Rb2CdGaSb2 (Ibam)
functional: r²SCAN+rVV10
Rb-site Vzz: 0.25 ×10²¹ V/m²
Rb-site field-gradient asymmetry parameter: 0.40
magnitude of the Rb quadrupole coupling constant: 0.818 MHz
position of the highest-frequency peak in the rubidium NQR spectrum: 0.420 MHz
Cd-site Vzz: -1.49 ×10²¹ V/m²
Cd-site field-gradient asymmetry parameter: 0.63

BaZnP (C2/m)
functional: r²SCAN+rVV10
Ba-site Vzz: 11.9 ×10²¹ V/m²
Ba-site field-gradient asymmetry parameter: 0.17
magnitude of the Ba quadrupole coupling constant: 67.7 MHz
position of the highest-frequency peak in the barium NQR spectrum: 34.0 MHz
Zn-site Vzz: 14.7 ×10²¹ V/m²
Zn-site field-gradient asymmetry parameter: 0.01

Sc6RhAs2 (P-62m)
functional: r²SCAN
Rh-site Vzz: 10.2 ×10²¹ V/m²
Rh-site field-gradient asymmetry parameter: 0.00
As-site Vzz: -0.25 ×10²¹ V/m²
As-site field-gradient asymmetry parameter: 0.00
magnitude of the As quadrupole coupling constant: 1.90 MHz
position of the highest-frequency peak in the arsenic NQR spectrum: 0.952 MHz

CuCdSnO4 (Imma)
functional: r²SCAN+U
Cu-site Vzz: -16.2 ×10²¹ V/m²
Cu-site field-gradient asymmetry parameter: 0.17
magnitude of the Cu quadrupole coupling constant: 85.9 MHz
position of the highest-frequency peak in the copper NQR spectrum: 43.2 MHz
Cd-site Vzz: -3.17 ×10²¹ V/m²
Cd-site field-gradient asymmetry parameter: 0.61

silver hexafluoroarsenate (AgAsF6) (R-3)
functional: r²SCAN
F-site Vzz: 19.8 ×10²¹ V/m²
F-site field-gradient asymmetry parameter: 0.11

CuRhSnS4 (Imma)
functional: r²SCAN
Cu-site Vzz: 1.04 ×10²¹ V/m²
Cu-site field-gradient asymmetry parameter: 0.49
magnitude of the Cu quadrupole coupling constant: 5.52 MHz
position of the highest-frequency peak in the copper NQR spectrum: 2.87 MHz
Rh-site Vzz: 2.53 ×10²¹ V/m²
Rh-site field-gradient asymmetry parameter: 0.73

Y2FeIrAl4 (Amm2)
functional: r²SCAN
Fe-site Vzz: -2.52 ×10²¹ V/m²
Fe-site field-gradient asymmetry parameter: 0.00

Pb2ScInBr8 (P2/m)
functional: r²SCAN+rVV10
In-site Vzz: 2.80 ×10²¹ V/m²
In-site field-gradient asymmetry parameter: 0.30
magnitude of the In quadrupole coupling constant: 52.3 MHz
position of the highest-frequency peak in the indium NQR spectrum: 8.65 MHz

SrPd2In (R-3m)
functional: r²SCAN
Sr-site Vzz: -7.35 ×10²¹ V/m²
Sr-site field-gradient asymmetry parameter: 0.00
magnitude of the Sr quadrupole coupling constant: 54.2 MHz
position of the highest-frequency peak in the strontium NQR spectrum: 9.04 MHz
Pd-site Vzz: 8.25 ×10²¹ V/m²
Pd-site field-gradient asymmetry parameter: 0.00

C9H7NO2 (P21)
functional: r²SCAN+rVV10
N-site Vzz: -6.57 ×10²¹ V/m²
N-site field-gradient asymmetry parameter: 0.15
magnitude of the N quadrupole coupling constant: 3.25 MHz
position of the highest-frequency peak in the nitrogen NQR spectrum: 2.56 MHz

La2MgCo (P4/mmm)
functional: r²SCAN
La-site Vzz: -2.24 ×10²¹ V/m²
La-site field-gradient asymmetry parameter: 0.00
magnitude of the La quadrupole coupling constant: 11.2 MHz
position of the highest-frequency peak in the lanthanum NQR spectrum: 2.40 MHz
Mg-site Vzz: -0.38 ×10²¹ V/m²
Mg-site field-gradient asymmetry parameter: 0.00

Ta4W2Al3C3 (C2/c)
functional: r²SCAN
W-site Vzz: 1.12 ×10²¹ V/m²
W-site field-gradient asymmetry parameter: 0.31

CaLaBiO (P4/nmm)
functional: r²SCAN+rVV10
O-site Vzz: -1.51 ×10²¹ V/m²
O-site field-gradient asymmetry parameter: 0.00
magnitude of the O quadrupole coupling constant: 0.933 MHz
position of the highest-frequency peak in the oxygen NQR spectrum: 0.280 MHz

Pd3Ge (Pm-3m)
functional: r²SCAN
Pd-site Vzz: -8.66 ×10²¹ V/m²
Pd-site field-gradient asymmetry parameter: 0.00
magnitude of the Pd quadrupole coupling constant: 138 MHz
position of the highest-frequency peak in the palladium NQR spectrum: 41.4 MHz
Ge-site Vzz: 0.00 ×10²¹ V/m²

Mg4CoIn (Immm)
functional: r²SCAN
Co-site Vzz: 2.24 ×10²¹ V/m²
Co-site field-gradient asymmetry parameter: 0.21
magnitude of the Co quadrupole coupling constant: 22.8 MHz
position of the highest-frequency peak in the cobalt NQR spectrum: 4.85 MHz
In-site Vzz: 6.66 ×10²¹ V/m²
In-site field-gradient asymmetry parameter: 0.65

BiHfSe (P3m1)
functional: r²SCAN+rVV10
Bi-site Vzz: -76.6 ×10²¹ V/m²
Bi-site field-gradient asymmetry parameter: 0.00
magnitude of the Bi quadrupole coupling constant: 781 MHz
position of the highest-frequency peak in the bismuth NQR spectrum: 130 MHz
Hf-site Vzz: -7.93 ×10²¹ V/m²
Hf-site field-gradient asymmetry parameter: 0.00